First-principles data

compound; system; method; Ge-H distance (broken bond, in the product) [Å]; Ge-H Mayer bond order (broken bond, in the product); Ir-Ge distance (new bond in the product) [Å]; Ir-Ge Mayer bond order (new bond in the product); Ir-H distance (new bond in the product) [Å]; Ir-H Mayer bond order (new bond in the product)
the gas-phase oxidative addition Ir(acac)(CO) + GeH4 → IrH(GeH3)(acac)(CO); acac: acetylacetonate; ωB97X-D3(BJ); 2.31; 0.12; 2.38; 0.98; 1.58; 0.83